Calculated properties

Task: estimate the r²SCAN result for Ca3La6BC2Sn3 in C2/m, No. 12.
Answer: mean atomic volume 28 Å³ per atom

Task: estimate the PET-OMAD-S (machine-learned potential) result for ZnCdV2O7 in C2.
Answer: mean atomic volume 13 Å³ per atom

Task: estimate the r2SCAN+D3(BJ) result for AlBP2 in Pmn21, No. 31.
Answer: mean atomic volume 16 Å³ per atom

Task: estimate the MACE-MPA-0 (machine-learned potential) result for Na2Li2PtO4 in Cm, No. 8.
Answer: mean atomic volume 13 Å³ per atom

Task: estimate the HSE result for Cd2Zn4SSe5 in Cm, No. 8.
Answer: mean atomic volume 24 Å³ per atom

Q: What does PET-MAD-S 1.6 (machine-learned potential) give for Bi2Te2Se in P21/m, No. 11?
A: The mean atomic volume is 34 Å³ per atom.

Q: What does GGA-PBEsol give for In3Al2AsSb4 in I-4m2, No. 119?
A: The mean atomic volume is 31 Å³ per atom.

Q: What does GGA-PBEsol give for Pd5Ag2Cu2Sn3 in Imm2?
A: The mean atomic volume is 16 Å³ per atom.

Q: What does MACE-MPA-0 (machine-learned potential) give for TaRuCu3Pt in R3m, No. 160?
A: The mean atomic volume is 14 Å³ per atom.

Task: estimate the r²SCAN result for Hf2PtPb in P4/mmm, No. 123.
Answer: mean atomic volume 20 Å³ per atom

Task: estimate the GGA-PBEsol result for Mg2Zn3S3Te2 in R3m, No. 160.
Answer: mean atomic volume 24 Å³ per atom

Q: What does GGA-PBEsol give for Ta8PdPt in P-1, No. 2?
A: The mean atomic volume is 17 Å³ per atom.